First-principles data

## amorphous indium zinc oxide with an atomic In:Zn ratio of 1:2, Zn atom (neighbours O at 1.83, 1.83 and 2.00 Å; nearest metal Zn at 2.98 Å; 2.14 Å from the defect) at an O vacancy (charge +2; the missing O was bonded to 1 In and 3 Zn; nearest metals Zn at 2.1 Å, Zn at 2.3 Å, In at 2.6 Å, Zn at 2.9 Å and Zn at 2.9 Å)
r²SCAN results
remark: not checked against measurements; a learned potential made the glass; without the cell's charged background, about 0.2 eV higher per unit of positive charge; with the core hole its sign may differ
initial-state Zn 1s core-level shift (CLS) from the mean Zn binding energy in the defect-free film: 1.07 eV
initial-state Zn 1s core-level shift (CLS) from the same atom's binding energy in the pristine structure: 0.98 eV

## clean hexagonal La₂O₃(0001), F atom (bonded to 2 La of the surface) of reacted ClF3 (split into ClF (on La) and 2 × F (on La)), areal coverage of 0.83 per square nanometer
PBEsol ΔSCF on r2SCAN+rVV10 geometries results
remark: its lab check passed, but had no case like this; other products may be lower; a little less sure, as it converged slowly
F 1s binding energy (referenced to the vacuum level of the adsorbate-free surface, calibrated to one measured line): 688.68 eV

## boron substituting for germanium with added hydrogen close to the interface between GeO₂ and Ge(001), distance from interface 1 into the Ge: 3.6 Å
HISS results
remark: one site in one model; not checked against measurements
binding energy Eb referenced to an isolated H atom, positive for a bound state, with the defect charge unchanged at -1: 1.60 eV
H binding energy with respect to the isolated atom, Fermi energy at the valence-band edge of Ge (positive if binding is favourable): 2.27 eV
dissociation energy to release a free H atom with the Fermi level at midgap of Ge (positive if bound): 1.80 eV
energy gained on binding a free hydrogen atom when the Fermi level lies at the conduction band minimum of germanium: 1.60 eV

## BN in F-43m, C on N's site next to S on N's site, charge +1, spin 1/2, about Cs symmetry, nucleus: B with 2 N at 1.52 Å, 1 C at 1.57 Å and 1 S at 1.81 Å, 1.57 Å from the atom with the most spin
HSE results
¹¹B nuclear quadrupole coupling eQV_zz/h: 1.81 MHz
quadrupolar asymmetry parameter ηQ: 0.47
integrated spin magnetization in the atom's Voronoi volume: 0.044 electrons
s contribution to the site's PAW-sphere spin magnetisation: 0.004 electrons
p contribution to the site's PAW-sphere spin magnetisation: 0.027 electrons

## V at the Σ7 (21-30)[0001] symmetric tilt grain boundary in hcp Ru, one solute atom per 0.61 nm²
RPBE results
remark: the same calculation in r2SCAN missed its lab check
impurity segregation energy from substitutional solution in bulk ruthenium, energetically most favourable site (negative if bound): -0.41 eV

## the reaction Co(CH3N(CH3)CH2CHN(CH3)CH3)Cl2* → CoCl2* + CH3N(CH3)CH2CHN(CH3)CH3* on Co/Si-terminated CoSi2(110)
harmonic transition-state theory on r2SCAN+rVV10//rev-vdW-DF2 results
remark: the same calculation in rev-vdW-DF2 missed its lab check on barriers; the barrier may be too low, as DFT didn't follow the whole path
lg(k_fwd/s⁻¹) at 200 °C: 8.9
lg(k_fwd/s⁻¹) at 300 °C: 9.7
lg(k_fwd/s⁻¹) at 400 °C: 10.2
log10 of the site-normalized backward rate constant in s⁻¹ at unit coverages, 300 °C: 2.8

## fluorinated monoclinic ZrO2(-111), with 18.0 F per nm², top Zr atom (originally bonded to 6 F; already out on the surface, 6.4 Å from its lattice site) carrying 2 CH3 (the surface has 2 F fewer), in a rebuilt form of the surface, 1.33 nm² cell
r2SCAN+rVV10 results
remark: includes a rearrangement of the surface; the surface has many rebuilt forms, and lower ones may exist; the surface is metastable, as it has a lower form
Bader charge q of the zirconium atom: 2.48 e
total Bader charge of the ligands: -0.90 e
outward displacement Δz of the zirconium atom: -1.29 Å
bond length from the Zr atom to its nearest bonded surface atom: 2.09 Å
Nb(Zr–surface), remaining: 4

## clean nickel (111) surface, ordered monolayer of the amine C6H7N (R-NH2 → RNH2*, R = phenyl), 1-molecule cell, 3.21 molecules/nm²
optB88-vdW on rev-vdW-DF2 geometries results
remark: not checked against measurements; uncertain by about 0.2 μB
ΔM_spin of the FM slab upon adsorption: -0.2 μB per molecule

## In₂O₃ (amorphous), O atom (bonded to 4 In; 3.41 Å from the defect) at an O vacancy (charge +2; the missing O was bonded to 3 In; nearest metals In at 2.2 Å, In at 2.4 Å, In at 2.6 Å, In at 3.0 Å and In at 3.4 Å)
HSE06 on r2SCAN geometries results
remark: such values missed their lab check; a learned potential made the glass
¹⁷O quadrupole coupling C_Q (eQV_zz/h): -2.56 MHz

## Q³ α-cristobalite SiO₂(101) surface (4.9 SiOH nm⁻²), band of the bend of NH bonded to Mo and N (mixed with the rock of NH2 bonded to N; the higher in wavenumber of 2 such; one mode per cell) at the reacting site after the step O-MoCl4* + N2H4 → O-MoCl3(NHNH2)* + HCl (earlier: MoCl5 binds at O-H and loses Cl as HCl), 1.6 nm² surface cell
rev-vdW-DF2 results
remark: not checked against measurements; the product may have lower forms
infrared band strength per cell for out-of-plane polarisation: 0.0 km/mol

## gas-phase ligand exchange Ir(acac)(cod) + AlCl3 → Ir(cod)Cl + Al(acac)Cl2, acac: acetylacetonate, cod: 1,5-cyclooctadiene
transition-state theory with Eckart tunneling on PBE0-D3(BJ)//ωB97X-D3(BJ) results
remark: not checked against measurements; a lower saddle may exist; overstated, as the saddle lies below the reactants
log10 of the high-pressure-limit rate constant (cm³ molecule⁻¹ s⁻¹) at 100 °C: -13.6
log10 of the high-pressure-limit rate constant (cm³ molecule⁻¹ s⁻¹) at 200 °C: -14.0
log10 of the high-pressure-limit rate constant (cm³ molecule⁻¹ s⁻¹) at 300 °C: -14.2
log10 of the high-pressure-limit rate constant (cm³ molecule⁻¹ s⁻¹) at 400 °C: -14.4

## freestanding HfO₂ membrane with (110) faces and 8 cation layers, derived from the tetragonal P42/nmc polymorph, indices referred to a 3.6 × 3.6 × 5.2 Å cell, in-plane lattice parameters optimized, as-cut areas used, clean surfaces
r2SCAN+rVV10 results
remark: this method missed its lab check
interlayer relaxation between cation layers 1 and 2 relative to the bulk (numbered from the surface with the higher vacuum level): 3.5 %
interlayer relaxation between cation layers 2 and 3 relative to the bulk (numbered from the surface with the higher vacuum level): 2.2 %
interlayer relaxation between cation layers 3 and 4 relative to the bulk (numbered from the surface with the higher vacuum level): 1.0 %
interlayer relaxation between cation layers 4 and 5 relative to the bulk (numbered from the surface with the higher vacuum level): 0.8 %
interlayer relaxation between cation layers 5 and 6 relative to the bulk (numbered from the surface with the higher vacuum level): 1.3 %
interlayer relaxation between cation layers 6 and 7 relative to the bulk (numbered from the surface with the higher vacuum level): 1.7 %